Simulation summary

* rhombohedral ordered Cd<sub>0.25</sub>Zn<sub>0.75</sub>Se (R3m, no. 160): DFT (PBEsol) formation energy -0.6 eV/atom